Simulation summary

[r2SCAN+U] zirconium vanadium oxide ZrVO₄ [I4₁/a, tetragonal], (001)-oriented surface, 2 O termination above ZrV: surface energy per unit area = 1.05 J/m2